Simulation summary

transition-state theory on rev-vdW-DF2//r2SCAN+rVV10 predicts that the reaction Mo(CO)6 → Mo(CO)5* + CO at a full inhibitor layer of butanoic acid (bound by nPrCOOH + OH* → C4H7O2* + H2O; 4.5 per nm²), less one molecule per cell, on a-Al₂O₃ with a surface OH coverage of 7.2 per nm² (surface cell area 1.11 nm², p = 10 Pa) (remark: not checked against measurements; an unconfirmed saddle; one patch of a glass that a learned potential made; the reference layer relaxed to a lower form; the slab has a lower form; with estimated vibrations) has a log10 of the net rate per site in s⁻¹, ignoring competing reactions (150 °C) of -19.4, a log10 of the net rate per site in s⁻¹, ignoring competing reactions (250 °C) of -15.9 and a log10 of the net rate per site in s⁻¹, ignoring competing reactions (350 °C) of -13.5.
transition-state theory on optB88-vdW//r2SCAN+rVV10 predicts that the reaction HfCp(NMe2)3 → Hf(C5H5)(NMe2)2* + NMe2* (HfCp(NMe2)3 = (cyclopentadienyl)tris(dimethylamido)hafnium) on OH-terminated a-MoO₃ (4.1 OH/nm²) as a model for molybdenum native oxide (surface cell area 1.46 nm², p = 10 Pa) (remark: r2SCAN+rVV10 missed its lab check on sticking probabilities; a lower path may exist; an electron probably moves on adsorption; its electronic state is in doubt; one patch of a glass that a learned potential made; the path was followed in a higher electronic state; the product can fall back, so it assumes a further step that takes 1 s; with estimated vibrations) has a log10 of the net rate per site in s⁻¹, ignoring competing reactions (150 °C) of 4.0, a log10 of the net rate per site in s⁻¹, ignoring competing reactions (250 °C) of 1.5, a log10 of the net rate per site in s⁻¹, ignoring competing reactions (350 °C) of -1.4 and a log10 of the net rate per site in s⁻¹, ignoring competing reactions (450 °C) of -3.5.
transition-state theory on r2SCAN+rVV10 gives the reaction aniline → C6H6N* + H* (by C-H scission) on Ru (101̄0), bare (surface cell area 0.92 nm², p = 10 Pa) (remark: this method missed its lab check on sticking probabilities; assumes that the H is carried off; r2SCAN+rVV10's magnetism here may be an artefact) a log10 of the net rate per site in s⁻¹, ignoring competing reactions (150 °C) of 4.4, a log10 of the net rate per site in s⁻¹, ignoring competing reactions (250 °C) of 4.4, a log10 of the net rate per site in s⁻¹, ignoring competing reactions (350 °C) of 4.3 and a log10 of the net rate per site in s⁻¹, ignoring competing reactions (450 °C) of 4.3.
transition-state theory on HSE06-D3(BJ)//r2SCAN+rVV10 gives the reaction CH3O3S* + H* → MeSO3H at a full inhibitor layer of methanesulfonic acid (bound by MeSO3H + OH* → CH3SO3* + H2O; 3.4 per nm²) on a-SiO₂ with a surface OH coverage of 4.1 per nm² (supercell area of 1.45 nm²) (remark: r2SCAN+rVV10 missed its lab check on layers' densities and losses; one patch of a glass that a learned potential made; the adsorbed product is no minimum; the loss may only thin the layer; the products lie above the transition state; the slab has a lower form) a log10 of the net rate per site in s⁻¹, ignoring competing reactions (150 °C) of -6.8, a log10 of the net rate per site in s⁻¹, ignoring competing reactions (250 °C) of -2.0, a log10 of the net rate per site in s⁻¹, ignoring competing reactions (350 °C) of 1.2 and a log10 of the net rate per site in s⁻¹, ignoring competing reactions (450 °C) of 3.5.
transition-state theory on rev-vdW-DF2//r2SCAN+rVV10 gives the reaction [C2H3O2]* + Ru(EtCp)2 → EtCp* + [C2H3O2]Ru(EtCp)* (Ru(EtCp)2 = bis(ethylcyclopentadienyl)ruthenium) at a full inhibitor layer of acetic acid (bound by AcOH → C2H3O2* + ½ H2; 7.4 per nm²) on bare W(110) (1.48 nm² cell, gas at 10 Pa) (remark: not checked against measurements; from a constrained structure, not a true saddle; the final products' energy is unknown; with estimated vibrations) a log10 of the net rate per site in s⁻¹, ignoring competing reactions (150 °C) of -109.3, a log10 of the net rate per site in s⁻¹, ignoring competing reactions (250 °C) of -88.8 and a log10 of the net rate per site in s⁻¹, ignoring competing reactions (350 °C) of -74.8.
transition-state theory on r2SCAN+rVV10 gives the reaction [C5H4N]* + MoF6 → F* + [C5H4N]MoF5* at a full inhibitor layer of pyridine (bound by pyridine → C5H4N* + ½ H2; 4.5 per nm²) on TiN (100), bare (surface cell area 1.78 nm², p = 10 Pa) (remark: not checked against measurements; each molecule is taken to wait as the bound ion; from a constrained structure, not a true saddle; in the adsorbed product the ligand only bridges to the surface; its electronic state is in doubt; the adsorbed precursor is ionized, so this holds only at about one per cell; the product can fall back, so it assumes a further step that takes 1 s; the top may be a constrained point on the way into the layer; with estimated vibrations) a log10 of the net rate per site in s⁻¹, ignoring competing reactions (250 °C) of -7.6, a log10 of the net rate per site in s⁻¹, ignoring competing reactions (400 °C) of -4.1 and a log10 of the net rate per site in s⁻¹, ignoring competing reactions (550 °C) of -3.6.
transition-state theory on rev-vdW-DF2//r2SCAN+rVV10 predicts that the reaction O-H* + butanal → O-(butanal·H)* on a-HfO₂ with a surface OH coverage of 6.7 per nm² (surface cell area 1.19 nm², p = 10 Pa) (remark: this method missed its lab check on sticking probabilities; includes a surface proton's move; one patch of a glass that a learned potential made; other bonds change too; the product can fall back, so it assumes a further step that takes 1 s; with estimated vibrations) has a log10 of the net rate per site in s⁻¹, ignoring competing reactions (150 °C) of -7.9, a log10 of the net rate per site in s⁻¹, ignoring competing reactions (250 °C) of -9.0, a log10 of the net rate per site in s⁻¹, ignoring competing reactions (350 °C) of -9.7 and a log10 of the net rate per site in s⁻¹, ignoring competing reactions (450 °C) of -10.2.
transition-state theory on optB88-vdW//r2SCAN+rVV10 gives the reaction [C2H3O2]* + Ru(dmpd)2 → dmpd* + [C2H3O2]Ru(dmpd) (Ru(dmpd)2 = bis(2,4-dimethylpentadienyl)ruthenium) at a full inhibitor layer of acetic acid (bound by AcOH + NH2* → C2H3O2* + NH3; 4.3 per nm²), less one molecule per cell, on amorphous Si₃N₄ with surface densities of 4.3 NH₂ and 4.3 NH per nm² (surface cell area 1.16 nm², p = 10 Pa) (remark: not checked against measurements; from a constrained structure, not a true saddle; its edge-sharing tetrahedra may be unusually reactive; one patch of a glass that a learned potential made; the final products' energy is unknown; the slab has a lower form; with estimated vibrations) a log10 of the net rate per site in s⁻¹, ignoring competing reactions (150 °C) of -43.1, a log10 of the net rate per site in s⁻¹, ignoring competing reactions (250 °C) of -35.3 and a log10 of the net rate per site in s⁻¹, ignoring competing reactions (350 °C) of -29.9.
transition-state theory on optB88-vdW//r2SCAN+rVV10 predicts that the reaction MoCl5 → MoCl4* + Cl* at a full inhibitor layer of butanethiol (bound by BuSH + OH* → C4H9S* + H2O; 2.7 per nm²) on a-TiO₂ with a surface OH coverage of 4.1 per nm² (surface cell area 1.46 nm², p = 10 Pa) (remark: not checked against measurements; from a constrained structure, not a true saddle; one patch of a glass that a learned potential made; the product can fall back, so it assumes a further step that takes 1 s; with estimated vibrations) has a log10 of the net rate per site in s⁻¹, ignoring competing reactions (250 °C) of -6.8, a log10 of the net rate per site in s⁻¹, ignoring competing reactions (400 °C) of -7.7 and a log10 of the net rate per site in s⁻¹, ignoring competing reactions (550 °C) of -8.8.
transition-state theory on rev-vdW-DF2//r2SCAN+rVV10 gives the reaction [C5H13O2Si]* + HfCl4 → Cl* + [C5H13O2Si]HfCl3* at a full inhibitor layer of trimethoxy(propyl)silane (bound by Si(nPr)(OMe)3 + H* → SiC5H13O2* + CH4O; 2.3 per nm²), less one molecule per cell, on hydroxylated (1̄11) surface of monoclinic ZrO₂, with 4.5 bridging OH groups per nm² (surface cell area 1.33 nm², p = 10 Pa) (remark: not checked against measurements; other bonds change too; the product can fall back, so it assumes a further step that takes 1 s; with estimated vibrations) a log10 of the net rate per site in s⁻¹, ignoring competing reactions (150 °C) of -24.6, a log10 of the net rate per site in s⁻¹, ignoring competing reactions (250 °C) of -19.6 and a log10 of the net rate per site in s⁻¹, ignoring competing reactions (350 °C) of -16.5.
transition-state theory on rev-vdW-DF2//r2SCAN+rVV10 gives the reaction [C5H7O2]* + Ru(tmm)(CO)3 → [C5H7O2]Ru(tmm)(CO)2* + CO (Ru(tmm)(CO)3 = tricarbonyl(trimethylenemethane)ruthenium) at a full inhibitor layer of acetylacetone (enol) (bound by Hacac + OH* → C5H7O2* + H2O; 3.1 per nm²) on a-Ta₂O₅ with a surface OH coverage of 4.7 per nm² (surface cell area 1.27 nm², p = 10 Pa) (remark: not checked against measurements; an unconfirmed saddle; one patch of a glass that a learned potential made; the slab has a lower form; with estimated vibrations) a log10 of the net rate per site in s⁻¹, ignoring competing reactions (150 °C) of -20.0, a log10 of the net rate per site in s⁻¹, ignoring competing reactions (250 °C) of -16.3 and a log10 of the net rate per site in s⁻¹, ignoring competing reactions (350 °C) of -13.8.
transition-state theory on r2SCAN+rVV10 gives the reaction [C2H4O]H* + MoO2Cl2 → [C2H4O]MoO2Cl* + HCl at a full inhibitor layer of ethanol (bound by EtOH → C2H5O* + ½ H2; 4.2 per nm²) on Pt (111), bare (surface cell area 1.67 nm², p = 10 Pa) (remark: not checked against measurements; an unconfirmed saddle; the reference layer relaxed to a lower form; the separated products may be too high; with estimated vibrations) a log10 of the net rate per site in s⁻¹, ignoring competing reactions (250 °C) of 1.5, a log10 of the net rate per site in s⁻¹, ignoring competing reactions (400 °C) of 1.2 and a log10 of the net rate per site in s⁻¹, ignoring competing reactions (550 °C) of 1.0.